{"compound": "monoclinic MnPtSeS3", "space_group": "Cm", "method": "HSE", "total magnetic moment per atom [μ_B/atom]": 0.50}
{"compound": "rhombohedral Al3S2", "space_group": "R-3m", "method": "GGA-PBEsol", "lowest zone-center optical phonon frequency (negative if imaginary) [1/cm]": 96.80}
{"compound": "BAl4PSb4", "space_group": "R3m", "method": "DFT-LDA", "remark": "doubtful: it includes the strain energy of another functional's geometry", "ΔH_f [eV atom⁻¹]": -0.01}
{"compound": "monoclinic MoW6", "space_group": "C2/m", "system": "at a pressure of 12 GPa", "method": "WC", "mean atomic volume [Å^3/atom]": 15.2}
{"compound": "tetragonal WSe3", "space_group": "P-42_1m", "method": "SevenNet-0 (machine-learned potential)", "remark": "doubtful: it includes the strain energy of another functional's geometry", "ΔH_f [eV atom⁻¹]": 0.22}
{"compound": "monoclinic Sr4Ni3PdIn4", "space_group": "Pm", "system": "ε_biax = +2% in the (010) plane, all other strains zero", "method": "r²SCAN", "electronic density of states near the Fermi level (within about 0.4 eV) [states/eV per atom]": 0.622, "mean in-plane stress σ_∥ (positive = tensile) [GPa]": 2.085}
{"compound": "CaPdAgSi2", "space_group": "I-4m2", "method": "rMS-RPBEl", "calculated band gap [eV]": 0.00}
{"compound": "rhombohedral H6VO3F3", "space_group": "R3m", "method": "GGA-PBEsol", "remark": "doubtful", "mean atomic volume [Å^3/atom]": 9.4}
{"compound": "tetragonal MnPd", "space_group": "P4/mmm", "method": "PBEsol+SOC", "remark": "not the ground state", "total magnetic moment per atom [μ_B/atom]": 2.18}
{"compound": "cubic Cs2RbAgF6", "space_group": "Fm-3m", "method": "GGA-PBEsol", "remark": "doubtful: the average over energy may be far from the value at the Fermi level itself, and can even change the other way", "electronic density of states near the Fermi level (within about 0.2 eV) [states/eV per atom]": 0.970}
{"compound": "orthorhombic Ti4N3O", "space_group": "Cmmm", "system": "in the unit cell of Ti4C3O", "method": "HSE", "electronic density of states near the Fermi level (within about 0.2 eV) [states/eV per atom]": 0.286}
{"compound": "hexagonal YNi4B", "space_group": "P6/mmm", "method": "SevenNet-l3i5 (machine-learned potential)", "mean atomic volume [Å^3/atom]": 12.4}